{"compound": "Zr₂Hf₃S₆Te₄", "space_group": "P1", "system": "neutral missing Te atom (site 3 of 4), 30-atom cell, chemical potentials of the pure elements", "method": "BEEF-vdW", "remark": "doubtful: it includes the strain energy of another functional's geometry", "formation energy [eV]": 2.40}
{"compound": "Ge₁₀SiC", "space_group": "Cm", "system": "neutral missing Ge atom (site 2 of 10), 36-atom cell, chemical potentials of the pure elements", "method": "r²SCAN", "formation energy [eV]": 2.49}
{"compound": "GaZn₃Ag₁₂", "space_group": "P4/mmm", "system": "neutral Zn antisite on the Ag site (site 1 of 5), 32-atom cell, chemical potentials of the pure elements", "method": "r2SCAN+SOC", "remark": "doubtful: it includes the strain energy of another functional's geometry", "formation energy [eV]": 0.04}
{"compound": "Zn₂Ca₂SrSi₂", "space_group": "R3̄m", "system": "neutral missing Zn atom, 28-atom cell, chemical potentials of the pure elements", "method": "r2SCAN+SOC", "remark": "doubtful: it includes the strain energy of another functional's geometry", "formation energy [eV]": 1.56}
{"compound": "Cu₂LaMgSi₂", "space_group": "C2/m", "system": "neutral missing La atom, 24-atom cell, chemical potentials of the pure elements", "method": "PET-MAD-S 1.6 (machine-learned potential)", "formation energy [eV]": 4.48}
{"compound": "CuK₂P", "space_group": "Cmcm", "system": "neutral P antisite on the Cu site, 32-atom cell, chemical potentials of the pure elements", "method": "rev-vdW-DF2", "remark": "doubtful: it includes the strain energy of another functional's geometry", "formation energy [eV]": 0.57}
{"compound": "Sc4InGeC2", "space_group": "P-6m2", "system": "neutral Sc-on-Ge antisite, 32-atom cell, from the pure elements", "method": "r²SCAN", "remark": "doubtful", "formation energy [eV]": 1.76}
{"compound": "PdBaTe", "space_group": "P6₃/mmc", "system": "neutral missing Ba atom, 24-atom cell, chemical potentials of the pure elements", "method": "optB88-vdW", "remark": "doubtful: it includes the strain energy of another functional's geometry", "formation energy [eV]": 3.78}
{"compound": "Ag2CuAl4", "space_group": "Imm2", "system": "neutral Al vacancy (next to 5 Ag, 3 Al and 4 Cu), 35-atom cell, from the pure elements", "method": "GGA-PBEsol", "formation energy [eV]": 0.96}
{"compound": "Mg4Sn3", "space_group": "Immm", "system": "neutral Sn-on-Mg antisite (next to 7 Mg and 5 Sn), 35-atom cell, Mg-rich", "method": "TM", "remark": "doubtful: it includes the strain energy of another functional's geometry", "formation energy [eV]": 0.47}
{"compound": "Al₃Ga₃AsSb₅", "space_group": "P3m1", "system": "neutral Ga antisite on the Sb site (site 1 of 5), 36-atom cell, chemical potentials of the pure elements", "method": "PET-OMat-S+D3(BJ) (machine-learned potential)", "formation energy [eV]": 1.22}
{"compound": "SnZn₂Ru₄Ge", "space_group": "P4/mmm", "system": "neutral Ge antisite on the Zn site (8-fold site), 32-atom cell, chemical potentials of the pure elements", "method": "r2SCAN+SOC", "remark": "doubtful: it includes the strain energy of another functional's geometry", "formation energy [eV]": -0.67}
{"compound": "Cu₂Ca₂AsSb", "space_group": "P6̄m2", "system": "neutral missing Cu atom (next to 3 As), 24-atom cell, chemical potentials of the pure elements", "method": "GGA-PBEsol", "formation energy [eV]": 0.05}
{"compound": "Ga₄NAs₃", "space_group": "Amm2", "system": "neutral missing As atom (site 2 of 2), 32-atom cell, chemical potentials of the pure elements", "method": "r2SCAN+SOC", "remark": "doubtful: it includes the strain energy of another functional's geometry", "formation energy [eV]": 1.92}
{"compound": "Ga₂AgSc₂", "space_group": "P4/mbm", "system": "neutral H interstitial, 30-atom cell, chemical potentials of the pure elements", "method": "MS0", "remark": "doubtful: it includes the strain energy of another functional's geometry", "formation energy [eV]": -0.33}
{"compound": "In₄PdCa", "space_group": "P2₁/m", "system": "neutral missing In atom (next to 3 Ca, 6 In and 3 Pd), 24-atom cell, chemical potentials of the pure elements", "method": "PET-MAD-S 1.6 (machine-learned potential)", "formation energy [eV]": 1.46}
{"compound": "AuCaAs", "space_group": "P6₃mc", "system": "neutral missing Ca atom, 24-atom cell, chemical potentials of the pure elements", "method": "GGA-PBEsol", "formation energy [eV]": 3.52}
{"compound": "AlCuAg₂Se₄", "space_group": "I4̄", "system": "neutral O interstitial, 32-atom cell, chemical potentials of the pure elements", "method": "GGA-PBEsol", "formation energy [eV]": -1.08}
{"compound": "Al₆CoSi₂", "space_group": "P31m", "system": "neutral Al antisite on the Si site, 27-atom cell, chemical potentials of the pure elements", "method": "vdW-DF2", "remark": "doubtful: it includes the strain energy of another functional's geometry", "formation energy [eV]": 0.09}
{"compound": "GeSi₅", "space_group": "P6̄m2", "system": "neutral Si antisite on the Ge site, in the silicon-rich limit, using a cell of 48 atoms", "method": "HSE", "formation energy [eV]": 0.12}
{"compound": "Ga₃InP₃As", "space_group": "Amm2", "system": "neutral missing As atom, 32-atom cell, chemical potentials of the pure elements", "method": "HSE", "remark": "doubtful: it includes the strain energy of another functional's geometry", "formation energy [eV]": 3.93}
{"compound": "CsCl-type CoZr", "system": "neutral missing Co atom, in the zirconium-rich limit, using a cell of 32 atoms", "method": "GGA-PBEsol", "remark": "not the ground state", "formation energy [eV]": 0.31}
{"compound": "HfGeO₄", "space_group": "P2₁2₁2", "system": "neutral Ge antisite on the Hf site, 24-atom cell, chemical potentials of the pure elements", "method": "mBEEF", "remark": "doubtful: it includes the strain energy of another functional's geometry", "formation energy [eV]": 6.15}
{"compound": "Cd4Se3Te", "space_group": "Pm", "system": "neutral H interstitial, 32-atom cell, from the pure elements", "method": "HSE", "remark": "doubtful: it includes the strain energy of another functional's geometry", "formation energy [eV]": 2.22}